Simulation summary

Within r²SCAN, the intermetallic Ti$_{3}$Cu$_{2}$ (101) surface [#139] (12.0 Å film) is found to have a surface formation energy of 2.3 J/m2.

Within r²SCAN, a neutral Cu-on-Au antisite (11-fold site) in Au4AgCu2 [Pbam] (28-atom cell, from the pure elements) is found to have an E$_{form}$ of 0.4 eV.

Within PET-OMat-S (machine-learned potential), C$_\text{Si}$ in HfWSi (hafnium tungsten silicide) [#62] (1 in 8) is found to have a substitutional energy of 2.0 eV.

Within r²SCAN, Ti$_\text{Zr}$ in Zr$_{6}$C$_{2}$N [#162] (1 in 18) (remark: doubtful: the cells may differ in a second way, such as a distortion that only some of them made, so their differences needn't come from the stated change) is found to have a substitutional energy of 0.2 eV.

The (001) surface of MgHf2O5 [Cmcm] (5.2 Å film) was studied in optB88-vdW, where its ionisation energy equals 5.5 eV.

Within r²SCAN, the intermetallic TaMo$_{5}$ (11-20) surface [#164] (6.7 Å film) is found to have a surface formation energy of 3.1 J/m2.

pyrite-type SiN$_{2}$ was studied in PET-OMat-S (machine-learned potential), where its volume per atom equals 7 A^3/atom.

Within r²SCAN, a sheet of In6TeS2Se3 [Cm] (1 layer) (remark: doubtful) is found to have an ionisation energy of 6.0 eV.